DFT results

ZrSeS₂ in P2₁/m, No. 11, (102) surface plane, terminated by a half-occupied layer of S over Se, a half-occupied layer of S and Zr by r²SCAN+rVV10 → tensile surface stress averaged over directions 0.3 N/m
Ba-Ir-Pt-Zn compound Ba₂IrPtZn₆ in Fm3̄m, No. 225, (111) surface plane, terminated by a half-occupied layer of Pt over BaZn₃ by r²SCAN → tensile surface stress averaged over directions 0.3 N/m
AgVP₂S₆ in P2/c, No. 13, (010) surface plane, terminated by Ag over 2 S by r²SCAN+rVV10 → tensile surface stress averaged over directions 0.1 N/m
hafnium nickel silicide (HfNi₂Si₂) in I4/mmm, No. 139, (101) surface plane, terminated by a half-occupied layer of Hf over Ni by r²SCAN → tensile surface stress averaged over directions 0.8 N/m
Sc-Pd-Au-Zn compound Sc₄Pd₂AuZn in R3̄m, No. 166, (0001) surface plane, terminated by a half-occupied layer of Au over Sc by r²SCAN → tensile surface stress averaged over directions 1.9 N/m
iron aluminum germanide (Fe₂AlGe) in P4/mmm, No. 123, (001) surface plane, terminated by a half-occupied layer of AlGe over 2 Fe by r²SCAN → tensile surface stress averaged over directions 1.8 N/m
scandium rhodium carbide (Sc₃RhC₄) in C2/m, No. 12, (010) surface plane, terminated by Sc over 2 C by r²SCAN → tensile surface stress averaged over directions 2.1 N/m
Sc-Mn-Ga compound ScMn₂Ga₅ in I4/mmm, No. 139, (101) surface plane, terminated by a half-occupied layer of Ga over Ga and Mn by r²SCAN → tensile surface stress averaged over directions 1.2 N/m
Ce2Pt2Cd in P4/mbm, (201) surface, ending in half a plane of Cd over Ce by r²SCAN → tensile surface stress averaged over directions 0.7 N/m
BiCuOTe in P4/nmm, (102) surface, ending in CuO over Te by r²SCAN → tensile surface stress averaged over directions 0.0 N/m
Ru5Al4Ge in P4/mmm, (001) surface, ending in half a plane of Ge over Ru by r²SCAN → tensile surface stress averaged over directions 0.9 N/m
Y4Ge3 in I-43d, (100) surface, ending in half a plane of Ge over 2 Y by r²SCAN → tensile surface stress averaged over directions 0.2 N/m
As₂Te₃O₁₁ in P1̄, No. 2, (010) surface plane, terminated by O (out of AsTeO) over O, O, AsTe (out of AsTeO) and O by r²SCAN+rVV10 → tensile surface stress averaged over directions 0.6 N/m
indium phosphide (InP₃) in R3̄m, No. 166, (101̄1) surface plane, terminated by In over P by r²SCAN → tensile surface stress averaged over directions -0.7 N/m
SrFe₃(PO₄)₃ in Imma, No. 74, (011) surface plane, terminated by Sr over 2 O, a half-occupied layer of Fe, O and 2 P by r²SCAN+U → tensile surface stress averaged over directions -0.5 N/m
Hf13S24 in P-1, (001) surface, ending in S (out of 4 S) over half a plane of Hf, 3 S (out of 4 S), 2 Hf, 4 S, 2 Hf, 4 S and 3 Hf by r²SCAN → tensile surface stress averaged over directions 0.2 N/m
SrBiS₂F in P4/nmm, No. 129, (112) surface plane, terminated by S (out of SrS) over Bi, a half-occupied layer of F, S, Sr (out of SrS) and SrS by r²SCAN+rVV10 → tensile surface stress averaged over directions 0.2 N/m
C₄H₆AgN₃ in I4̄2d, No. 122, (110) surface plane, terminated by H over H, a half-occupied layer of C, H, N, C, H, CN, a half-occupied layer of C, NH, AgH and H by r²SCAN+rVV10 → tensile surface stress averaged over directions 0.1 N/m
Sr₂LaCu₂GaO₇ in Ima2, No. 46, (100) surface plane, terminated by a half-occupied layer of La over 2 O by r²SCAN (remark: The ionisation energy lies outside the usual range, so it may be wrong) → tensile surface stress averaged over directions 0.2 N/m
Ba₃Ir(CN)₃ in P6₃/m, No. 176, (112̄0) surface plane, terminated by N (out of BaN) over Ba, N, C, Ba (out of BaN) and BaCN by r²SCAN → tensile surface stress averaged over directions 0.6 N/m
ScCo2CP in Cmcm, (112) surface, ending in Co over P by r²SCAN → tensile surface stress averaged over directions 2.1 N/m
Ti4Ge3Si in P21/m, (100) surface, ending in 2 Ti over 2 Ge by r²SCAN → tensile surface stress averaged over directions 1.6 N/m
Ba-Rh-Pd-In compound Ba₂RhPdIn₆ in Immm, No. 71, (101) surface plane, terminated by a half-occupied layer of Pd over 2 In by r²SCAN → tensile surface stress averaged over directions 0.2 N/m
K₂Co(CO₃)₂·4H₂O in P2₁/c, No. 14, (100) surface plane, terminated by H over O by r²SCAN+U+rVV10 → tensile surface stress averaged over directions 0.0 N/m
vysotskite (PdS), (101) surface plane, terminated by Pd over 2 S by r²SCAN → tensile surface stress averaged over directions 0.1 N/m
Np-Cu-Al compound NpCu₄Al₈ in I4/mmm, No. 139, (110) surface plane, terminated by a half-occupied layer of Cu over 2 Al by r²SCAN → tensile surface stress averaged over directions 1.4 N/m
hafnium zirconium carbide (Hf₂ZrC₃) in P3̄m1, No. 164, (101̄0) surface plane, terminated by C (out of HfC) over Hf (out of HfC) and ZrC by r²SCAN → tensile surface stress averaged over directions -0.4 N/m
Au-Zr-Al compound Au₂ZrAl in Fm3̄m, No. 225, (111) surface plane, terminated by a half-occupied layer of Al over Au by r²SCAN → tensile surface stress averaged over directions 1.8 N/m
TlH₂PO₄ in P2₁/c, No. 14, (001) surface plane, terminated by O over H, O and Tl by r²SCAN → tensile surface stress averaged over directions 0.3 N/m
calcium silver iridium fluoride (CaAg₂IrF₈) in P2/m, No. 10, (101̄) surface plane, terminated by 2 F over F by r²SCAN → tensile surface stress averaged over directions 0.6 N/m
Mn5Si3-type Y₅Si₃, (0001) surface plane, terminated by a half-occupied layer of Y over Y₃Si₃ by r²SCAN → tensile surface stress averaged over directions 0.0 N/m
Ba2FeGe2O7 in P-421m, (100) surface, ending in Ba over O and GeO by r²SCAN+U → tensile surface stress averaged over directions -0.5 N/m